Computed values

CuAlSe₂ (copper aluminum diselenide) (space group Pmn2₁, no. 31)
functional: PET-OMAD-S (machine-learned potential)
relative energy E_rel (reference: I4̄2d ordering): 69.40 meV per atom